Computed values

- Sr-Mg-Sn compound SrMg₂Sn₄ (#2), neutral strontium monovacancy (VSr), vs. pure elements, 28 atoms/cell: r2SCAN+SOC (remark: doubtful: it includes the strain energy of another functional's geometry) E_form 2.29 eV